formula & symmetry & case & functional & remark & result \\
\hline
graphite(0001) slab & - & one impact of a neutral 5 eV Ar atom, snapshot at maximum force on the projectile, 60° off normal, 0 K slab, initial line of flight 1.80 and 0.95 Å from two outermost-layer C atoms & r²SCAN molecular dynamics & the total energy wasn't well conserved; one trajectory, not a mean & kinetic energy of the projectile 3.93 eV \\
a-InGaZnO$_4$ obtained at a quenching rate of 3 K ps⁻¹ & - & O atom (bonded to 2 Ga and 1 Zn; 3.00 Å from the defect) at an O vacancy (charge +2; the missing O was bonded to 1 In and 2 Ga; nearest metals Ga at 2.4 Å, Zn at 2.7 Å, Ga at 2.7 Å, In at 2.8 Å and Zn at 2.8 Å) & HSE06 on r²SCAN geometries & such values missed their lab check; a learned potential made the glass & quadrupole coupling C_Q of ¹⁷O 5.48 MHz \\
reaction Mo((CH3)3CN)2(N(CH3)2)2* → Mo((CH3)3CN)2(N(CH3)2)* + N(CH3)2* on Mo(110) precovered with 3.4 C2H5 per nm² & - & A = 1.75 nm² & optB88-vdW//rev-vdW-DF2 & the same calculation in rev-vdW-DF2 missed its lab check on clean surfaces' barriers; the layer rearranges into a higher form than its reference, and a lower one may exist; the barrier may be too high, as the path starts above the reactants' lowest state & activation barrier from the adsorbed reactant 0.51 eV \\
gas-phase reaction B(NEt2)3 → BH(NEt2)2 + EtN=CHMe & - & - & PBE0-D3(BJ) & - & magnitude of the transition state's imaginary frequency 528 cm-1; C-H distance in the transition state (breaking bond) 1.784 Å; B-N distance in the transition state (breaking bond) 1.729 Å; B-H distance in the transition state (forming bond) 1.308 Å \\
methylated amorphous SiO2 (a model of SiOCH), with 2.8 Si-CH3 and 1.4 OH per nm² & - & reaction O-[C4H12NSi]* + RuCp2 → O-Ru(C5H5)* + [C4H12NSi]C5H5 (RuCp2 = bis(cyclopentadienyl)ruthenium) at a full inhibitor layer of bis(dimethylamino)dimethylsilane (bound by SiMe2(NMe2)2 + H* → SiC4H12N* + C2H7N; 0.7 per nm²), 1.45 nm² cell & optB88-vdW//r²SCAN+rVV10 & not checked against measurements; a higher saddle may lie on the way; one patch of a glass that a learned potential made; the slab may have a lower form & transition-state energy (relative to the separated reactants) 2.72 eV; activation barrier (from the adsorbed state) 3.53 eV \\
CH$_2$NH$_2$* → CH$_2$* + NH$_2$* on the Si-terminated HfSi(210) surface (b < c < a) & - & - & harmonic transition-state theory on r²SCAN+rVV10//rev-vdW-DF2 & the same calculation in rev-vdW-DF2 missed its lab check on barriers & log10 of the forward rate constant in s⁻¹ (200 °C) 3.2; log10 of the forward rate constant in s⁻¹ (300 °C) 5.0; log10 of the forward rate constant in s⁻¹ (400 °C) 6.3; log10 of the backward rate constant in s⁻¹ (300 °C, per site at unit coverages) -3.3 \\
gaseous ZrF2(NH2)⁻ & - & anion of: amidodifluorozirconium & ωB97M-V//ωB97X-D3(BJ) & - & ground-state spin multiplicity 1 \\
surface reaction CH$_3$NC(CH$_3$)NC_ads → CH$_3$CNCH$_3$_ads + CN_ads over Cu(111) & - & - & r²SCAN+rVV10//rev-vdW-DF2 & the same calculation in rev-vdW-DF2 missed its lab check & activation barrier from the adsorbed reactant 1.32 eV \\
Al$_2$Cu & I4/mcm & substitutional tin on the aluminum site & PBEsol on r²SCAN geometries & not checked against measurements & solution energy (against bulk Sn and bulk Al) 0.54 eV \\
amorphous HfO$_2$ with 6.7 OH per 100 Å² of surface & - & reaction MoOF4 → MoOF3* + F*, supercell area of 1.19 nm² & HSE06-D3(BJ)//r²SCAN+rVV10 & not checked against measurements; one patch of a glass that a learned potential made; other bonds change too & reaction energy (from the separated reactants to the adsorbed products) -2.15 eV \\
H-covered Si(001)-2×1 & - & reaction H* + H* → H2(g) (recombinative desorption; both atoms leave one Si atom) with both atoms from the first of two neighbouring top atoms that aren't dimerised (SiH-H and SiH-H), surface supercell of 2.36 nm² & RPBE//r²SCAN+rVV10 & r2SCAN+rVV10 missed its lab check on barriers & activation barrier 1.89 eV; reverse barrier (from the adsorbed products) 0.13 eV \\
wurtzite GaN & P63mc & interstitial Zn, charge +2, no free-carrier scattering, 1e20 defects/cm³ & r²SCAN + T-matrix and Boltzmann transport & this method missed its lab check on dopants that give free carriers; the defect's scattering is probably a little low & mean phonon-defect scattering rate (1 THz) 0.12 ns⁻¹; mean phonon-defect scattering rate (1.5 THz) 0.76 ns⁻¹; mean phonon-defect scattering rate (2 THz) 3.4 ns⁻¹; mean phonon-defect scattering rate (3 THz) 95 ns⁻¹; mean phonon-defect scattering rate (4 THz) 110 ns⁻¹; mean phonon-defect scattering rate (6 THz) 110 ns⁻¹ \\